GGA-PBE gives cubic MoO₃ (Pm-3m, cubic) (remark: doubtful) a mean density of states in a window of roughly ±0.4 eV centred on EF of 0.195 states/eV per atom.